r2SCAN predicts that the Sc$_3$CoSi$_2$ (001) surface [Pnma, No. 62] has a workfunction of 3.35 eV.